First-principles data

Crystal, Space group, Theory, Remark, Result
(011) W2Si surface, #70, GGA-PBEsol, -, γ_surf 2.9 J/m^2
Tm3Au3Bi4, #220, r²SCAN, 4f levels left out, theoretical band gap 0.5 eV